DFT results

Ti3Si5C8 (space group P3m1)
functional: r2SCAN
reciprocal of the direction-averaged inverse hole effective mass: 0.576 m₀

orthorhombic YGaAl2N4 (space group Pmm2, orthorhombic), ε = +3.6% along [010], all other strain components zero
functional: PBEsol
ΔE vs. the undeformed cell: 13.44 meV/atom
uniaxial stress (+ tensile, − compressive): 9.446 GPa